tetragonal Ga4Au3MgY2 (P-4m2, tetragonal) was studied in r²SCAN, where its Y-site Vzz equals 5.49 ×10²¹ V/m², its ηQ(Y) equals 0.38, its Mg-site Vzz equals -0.54 ×10²¹ V/m², its ηQ(Mg) equals 0.00, its Mg NQCC (absolute value) equals 2.58 MHz and its highest nuclear quadrupole resonance frequency of magnesium equals 0.773 MHz.
LaAg2Zn4 (I4/mmm) was studied in r²SCAN, where its La-site Vzz equals -1.05 ×10²¹ V/m², its ηQ(La) equals 0.00, its La NQCC (absolute value) equals 5.22 MHz, its highest nuclear quadrupole resonance frequency of lanthanum equals 1.12 MHz, its Ag-site Vzz equals -3.04 ×10²¹ V/m² and its ηQ(Ag) equals 0.00.
orthorhombic IrMg2Sr (Cmcm, orthorhombic) was studied in r²SCAN, where its Sr-site Vzz equals 7.07 ×10²¹ V/m², its ηQ(Sr) equals 0.85, its Sr NQCC (absolute value) equals 52.2 MHz, its highest nuclear quadrupole resonance frequency of strontium equals 8.16 MHz, its Mg-site Vzz equals 1.83 ×10²¹ V/m² and its ηQ(Mg) equals 0.39.
monoclinic (NH4)2PO3F·H2O (P2_1/c, monoclinic) was studied in r²SCAN+rVV10, where its P-site Vzz equals 8.23 ×10²¹ V/m², its ηQ(P) equals 0.05, its F-site Vzz equals 16.1 ×10²¹ V/m² and its ηQ(F) equals 0.01.
TiCuAu (I4mm) was studied in r²SCAN, where its Ti-site Vzz equals 1.26 ×10²¹ V/m², its ηQ(Ti) equals 0.00, its Ti NQCC (absolute value) equals 7.55 MHz, its highest nuclear quadrupole resonance frequency of titanium equals 1.62 MHz, its Cu-site Vzz equals -0.05 ×10²¹ V/m² and its ηQ(Cu) equals 0.00.
Within r²SCAN, orthorhombic MnBa2N3 (Cmce, orthorhombic) is found to have a Mn-site Vzz of 1.05 ×10²¹ V/m², a ηQ(Mn) of 0.86, a Mn NQCC (absolute value) of 8.40 MHz and a highest nuclear quadrupole resonance frequency of manganese of 2.27 MHz.
tetragonal Ca2TlCs2Cl7 (I4/mmm, tetragonal) was studied in r²SCAN+rVV10, where its Ca-site Vzz equals -0.42 ×10²¹ V/m², its ηQ(Ca) equals 0.00, its Ca NQCC (absolute value) equals 0.414 MHz and its highest nuclear quadrupole resonance frequency of calcium equals 0.089 MHz.
Within r²SCAN, trigonal AlLaSi2 (P-3m1, trigonal) is found to have a La-site Vzz of -0.44 ×10²¹ V/m², a ηQ(La) of 0.00, a La NQCC (absolute value) of 2.17 MHz, a highest nuclear quadrupole resonance frequency of lanthanum of 0.466 MHz, an Al-site Vzz of -0.11 ×10²¹ V/m² and a ηQ(Al) of 0.00.
Within r²SCAN+U+rVV10, rhombohedral MnNiI4 (R-3m, rhombohedral) is found to have a Ni-site Vzz of 0.21 ×10²¹ V/m², a ηQ(Ni) of 0.00, a Ni NQCC (absolute value) of 0.806 MHz, a highest nuclear quadrupole resonance frequency of nickel of 0.403 MHz, a Mn-site Vzz of -0.50 ×10²¹ V/m² and a ηQ(Mn) of 0.00.
Within r²SCAN, monoclinic Cr2Yb2C3 (C2/m, monoclinic) is found to have a Cr-site Vzz of -3.77 ×10²¹ V/m², a ηQ(Cr) of 0.92, a Cr NQCC (absolute value) of 13.7 MHz and a highest nuclear quadrupole resonance frequency of chromium of 7.74 MHz.
Within r²SCAN, Ca2PdSi (P21/m) is found to have a Pd-site Vzz of -20.0 ×10²¹ V/m², a ηQ(Pd) of 0.13, a Pd NQCC (absolute value) of 320 MHz, a highest nuclear quadrupole resonance frequency of palladium of 95.5 MHz, a Si-site Vzz of -1.72 ×10²¹ V/m² and a ηQ(Si) of 0.81.
Within r²SCAN, LaCoRuSi2 (I-4m2) is found to have a La-site Vzz of -11.7 ×10²¹ V/m², a ηQ(La) of 0.00, a La NQCC (absolute value) of 58.4 MHz, a highest nuclear quadrupole resonance frequency of lanthanum of 12.5 MHz, a Co-site Vzz of -2.16 ×10²¹ V/m² and a ηQ(Co) of 0.00.
Within r²SCAN, orthorhombic PtSc2Se (Cmcm, orthorhombic) is found to have a Se-site Vzz of 2.75 ×10²¹ V/m² and a ηQ(Se) of 0.11.
Within r²SCAN, Sc4NiPd3 (P4/mmm) is found to have a Ni-site Vzz of 0.66 ×10²¹ V/m², a ηQ(Ni) of 0.00, a Ni NQCC (absolute value) of 2.60 MHz and a highest nuclear quadrupole resonance frequency of nickel of 1.30 MHz.
Within r²SCAN+U, Pb2MnPuO6 (C2/m) is found to have a Pb-site Vzz of -7.92 ×10²¹ V/m², a ηQ(Pb) of 0.45, a Mn-site Vzz of 2.82 ×10²¹ V/m², a ηQ(Mn) of 0.17, a Mn NQCC (absolute value) of 22.5 MHz and a highest nuclear quadrupole resonance frequency of manganese of 6.71 MHz.
Within r²SCAN, monoclinic Sn2ZnNa6 (C2/m, monoclinic) is found to have a Zn-site Vzz of -11.4 ×10²¹ V/m², a ηQ(Zn) of 0.06, a Zn NQCC (absolute value) of 33.5 MHz, a highest nuclear quadrupole resonance frequency of zinc of 10.0 MHz, a Sn-site Vzz of -3.23 ×10²¹ V/m² and a ηQ(Sn) of 0.25.
YRuO3 (Pnma) was studied in r²SCAN, where its Y-site Vzz equals -8.54 ×10²¹ V/m², its ηQ(Y) equals 0.16, its Ru-site Vzz equals -11.9 ×10²¹ V/m², its ηQ(Ru) equals 0.64, its Ru NQCC (absolute value) equals 133 MHz and its highest nuclear quadrupole resonance frequency of ruthenium equals 37.3 MHz.
Within r²SCAN, orthorhombic Zr6AgN4 (Cmcm, orthorhombic) is found to have an Ag-site Vzz of 7.57 ×10²¹ V/m² and a ηQ(Ag) of 0.32.
rhombohedral YLa3Cs4O8 (R-3m, rhombohedral) was studied in r²SCAN, where its La-site Vzz equals 22.5 ×10²¹ V/m², its ηQ(La) equals 0.19, its La NQCC (absolute value) equals 112 MHz, its highest nuclear quadrupole resonance frequency of lanthanum equals 23.9 MHz, its Y-site Vzz equals 8.19 ×10²¹ V/m² and its ηQ(Y) equals 0.00.
hexagonal Al3ZnY3Si2 (P-62m, hexagonal) was studied in r²SCAN, where its Al-site Vzz equals 0.55 ×10²¹ V/m², its ηQ(Al) equals 0.03, its Al NQCC (absolute value) equals 1.95 MHz, its highest nuclear quadrupole resonance frequency of aluminum equals 0.584 MHz, its Si-site Vzz equals -3.19 ×10²¹ V/m² and its ηQ(Si) equals 0.00.
Within r²SCAN, YPd8Au2 (C2/m) is found to have an Y-site Vzz of -0.87 ×10²¹ V/m² and a ηQ(Y) of 0.88.
Within r²SCAN, tetragonal Ga2Ru2Y (I4/mmm, tetragonal) is found to have an Y-site Vzz of 2.84 ×10²¹ V/m² and a ηQ(Y) of 0.00.
Within r²SCAN, monoclinic In2CdAg2 (C2/m, monoclinic) is found to have an Ag-site Vzz of -1.26 ×10²¹ V/m², a ηQ(Ag) of 0.26, a Cd-site Vzz of 12.9 ×10²¹ V/m², a ηQ(Cd) of 0.01, an In-site Vzz of -10.2 ×10²¹ V/m² and a ηQ(In) of 0.02.
Within r²SCAN, tetragonal Ga3V2 (P4/m, tetragonal) is found to have a V-site Vzz of -1.01 ×10²¹ V/m², a ηQ(V) of 0.01, a V NQCC (absolute value) of 1.27 MHz and a highest nuclear quadrupole resonance frequency of vanadium of 0.272 MHz.